* orthorhombic TaLaO₄(1 1 0) surface, 11.4 Å film: r²SCAN electron affinity 1.4 eV
* PrCu2Si2 in I4/mmm: GGA-PBEsol volume 16 Å³ per atom
* Zn₄La in #63, neutral Zn vacancy (site 1 of 3), 30-atom cell, Zn-rich: GGA-PBEsol formation energy 1.3 eV
* GaSBr in #31: HSE06+D3 calculated widest gap near the Fermi level 3.392 eV, calculated gap between filled and empty levels 3.392 eV
* CuPtFe(1 0 0) surface in #44, 4.0 Å film: AM05 work function 4.4 eV
* Sr3NiAl3Ge2 in P31m, neutral Ge vacancy, 27-atom cell, from the pure elements: MACE-MPA-0 (machine-learned potential) formation energy 1.0 eV
* MoTaN in #129, Ta-site Sn, 1 in 8: TASK density of states within about 0.4 eV of the Fermi level 0.268 states/eV per atom
* ZnRuBa₂N in #123, N-site O, 1 in 6: HISS density of states within about 0.4 eV of the Fermi level 0.452 states/eV per atom
* Cu₂Ni₅Co₃ in #156: vdW-DF-C09 (remark: doubtful: it includes the strain energy of another functional's geometry) formation energy 0.0 eV per atom
* In₃Au₃Ni₃Pd in #156, neutral Ni vacancy (next to 5 Au, 3 In and 3 Ni), 30-atom cell, from the pure elements: PET-OMat-S (machine-learned potential) formation energy 0.3 eV
* NiCN₂ in #63, neutral C antisite on the Ni site, 32-atom cell: GGA-PBEsol net spin moment of the cell 0.000 μB, largest spin moment on one atom 1.212 μB
* Bi₃AsSe₃O₄ in #38: HSE calculated band gap 1.2 eV
* In5BN3P3 in P3m1: SCAN density of states within about 0.4 eV of the Fermi level 0.075 states/eV per atom
* AlIn₂PAs₂ in #164, neutral native P interstitial, 24-atom cell, from the pure elements: HSE (remark: doubtful: it includes the strain energy of another functional's geometry) formation energy 0.1 eV
* CrCaF₅ in #15, Ca-site Lu, 1 in 4: GGA-PBEsol net spin moment of the cell 13 μB, largest spin moment on one atom 2.699 μB
* wurtzite GaAs in P63mc: HSE calculated widest gap near the Fermi level 1.452 eV, calculated gap between filled and empty levels 1.452 eV [observed: GaAs (F-43m): band gap 1.5 eV (0 K)]
* Ni₆PdFe₂ in #12: r²SCAN calculated band gap 0.0 eV
* HfInAgS₃(1 1 0) surface in #63, 3.5 Å film: MS0 calculated band gap 0.2 eV
* GaAuTe₃(0 1 0) surface in #2, 12.8 Å film: HSE (remark: doubtful: it includes the strain energy of another functional's geometry) surface energy 0.1 J/m²
* TlKTeSe₄ in #8, neutral K vacancy, 28-atom cell, from the pure elements: r²SCAN formation energy 3.2 eV
* SrMg2Ti2O7 in Imm2, neutral Mg-on-Ti antisite, 24-atom cell: r²SCAN mean outward shift of the defect site's first shell of neighbours 0.076 Å, largest shift of a host atom 0.133 Å
* Zn₃Cs₂S₄ in #72, Zn-site Ga (site 2 of 2), 1 in 12: GGA-PBEsol substitution energy 1.4 eV
* Zn₂MgSrF₈ in #65, Zn-site Al, 1 in 8: r²SCAN (remark: doubtful: a missing or small moment may come from starting with too little spin, or none) substitution energy -2.2 eV
* Ta₂Hf₂C₃N in #47, neutral Ta antisite on the Hf site (next to 4 C and 2 N), 32-atom cell, from the pure elements: vdW-DF-cx (remark: doubtful: it includes the strain energy of another functional's geometry) formation energy 1.2 eV